First-principles data

harmonic transition-state theory on RPBE//rev-vdW-DF2 predicts that the reaction Ir(C2H4)2(acac)* → Ir(C2H4)(acac)* + C2H4* on Ir(211) precovered with 7.7 O per nm² (1.82 nm² cell, acac: acetylacetonate) (remark: DFT didn't follow the whole path; may be too fast, as any rise to the separated fragments isn't counted) has a log₁₀ of the reaction probability per gas-surface collision at 300 °C, without blocking by the layer of -17.7.

harmonic transition-state theory on rev-vdW-DF2 predicts that the dissociation of adsorbed H2O into adsorbed OH and H on the Ru(0001) surface precovered with 1.9 MeCp ligands per nm² (1.59 nm² cell) (remark: this method missed its lab check on clean surfaces' barriers; any barrier to entering the layer is left out) has a log₁₀ of the reaction probability per gas-surface collision at 300 °C, without blocking by the layer of -2.6.

harmonic transition-state theory on rev-vdW-DF2 gives the reaction Mo((CH3)3CN)2(N(CH3)2)2* → Mo(CH3C(CH2)(CH3)N)((CH3)3CN)(N(CH3)2)2* + H* on Mo(321) precovered with 1.8 (CH3)3CN per nm² (1.67 nm² cell) (remark: this method missed its lab check on clean surfaces' barriers; may be too fast, as any rise to the separated fragments isn't counted) a log₁₀ of the reaction probability per gas-surface collision at 300 °C, without blocking by the layer of 0.0.

harmonic transition-state theory on rev-vdW-DF2 gives the reaction Rh(Me-amd)(CO)2* → Rh(Me-amd)(CO)* + CO* on Rh(111) precovered with 23.5 B per nm² (1.57 nm² cell, Me-amd: N,N'-dimethylacetamidinate) (remark: this method missed its lab check on clean surfaces' barriers; the layer has a lower arrangement that the search missed; the surface itself rearranges; the search may have missed a lower arrangement of the layer; may be too fast, as any rise to the separated fragments isn't counted) a log10 of the probability of reaction per surface impingement from the gas at 300 °C of 0.0.